With GGA-PBEsol, we obtain for BaMg2P2 (space group I4/mmm) a ΔHf of -0.9 eV/atom.
Calculations on tetragonal CoPd3Sr2Zn4 (space group #115) with GGA-PBEsol yield a ΔHf of -0.3 eV/atom.
With optPBE-vdW, we obtain for Cu4Al3 (space group C2/m) (remark: doubtful: it includes the strain energy of another functional's geometry) a ΔHf of -0.1 eV/atom.
Calculations on La4CuIn3 (space group P4/mmm) with optPBE-vdW (remark: doubtful: it includes the strain energy of another functional's geometry) yield a ΔHf of -0.4 eV/atom.
Calculations on HfTaAl (space group P63/mmc) with HSE (remark: doubtful: it includes the strain energy of another functional's geometry) yield a ΔHf of -0.3 eV/atom.
With GGA-PBEsol, we obtain for Mg3HfTi2Ni6 (space group Cmmm) a ΔHf of -0.3 eV/atom.
With MS-PBEl, we obtain for monoclinic Ag9Cu (space group #12) (remark: doubtful: it includes the strain energy of another functional's geometry) a ΔHf of 0.0 eV/atom.
With MS2, we obtain for cubic AgInIrMg (space group #215) (remark: doubtful: it includes the strain energy of another functional's geometry) a ΔHf of -0.2 eV/atom.
Calculations on monoclinic La4S4Se (space group #12) with PET-MAD-S 1.6 (machine-learned potential) yield a ΔHf of -2.4 eV/atom.
Calculations on monoclinic HgCN2 (mercury(II) cyanamide) (space group #14) with rev-vdW-DF2 yield a ΔHf of 0.4 eV/atom. Experimentally, HgCN2 (phase not stated) has a formation enthalpy of 276 kJ/mol (298 K).
With RPA@r²SCAN, we obtain for CdCoAl4O8 (space group F-43m) a ΔHf of -2.8 eV/atom.
With r²SCAN, we obtain for orthorhombic Al3RhTi2 (space group #65) a ΔHf of -0.6 eV/atom.
Calculations on La3ZrIr2Rh2 (space group P4mm) with PET-OMAD-S (machine-learned potential) yield a ΔHf of -0.7 eV/atom.
With r²SCAN, we obtain for tetragonal Ba2Sr2Zn (space group #139) a ΔHf of -0.1 eV/atom.
Calculations on monoclinic ordered Cs0.5Na0.5O (space group #15) with LAK (remark: doubtful: it includes the strain energy of another functional's geometry) yield a ΔHf of -1.2 eV/atom.
With PET-MAD-S 1.6 (machine-learned potential), we obtain for rhombohedral SnC (tin carbide) (space group #160) a ΔHf of 0.7 eV/atom.
Calculations on orthorhombic Al5As2B2P5 (space group #44) with GGA-PBEsol yield a ΔHf of -0.3 eV/atom.
Calculations on tetragonal Co2GeNi (space group #123) with MACE-MPA-0 (machine-learned potential) (remark: doubtful: it relaxed to a cell whose proportions differ from the given one's by over 8%) yield a ΔHf of -0.1 eV/atom.
With r²SCAN+rVV10, we obtain for In3B4N4P3 (space group R3m) a ΔHf of 0.1 eV/atom.
Calculations on triclinic FeMo2Te4 (space group #2) with PET-OMat-S (machine-learned potential) yield a ΔHf of -0.2 eV/atom.
Calculations on cubic Ba2FeO6Sr (space group #225) with revTPSS (remark: doubtful: it includes the strain energy of another functional's geometry) yield a ΔHf of -2.1 eV/atom.
Calculations on Ta2CuCS2 (space group P3m1) with HSE yield a ΔHf of -0.9 eV/atom.
With optB88-vdW, we obtain for cubic OPtTi3 (space group #221) (remark: doubtful: it includes the strain energy of another functional's geometry) a ΔHf of -1.7 eV/atom.
With r²SCAN, we obtain for hexagonal Al3Pd2Sc (space group #191) a ΔHf of -0.8 eV/atom.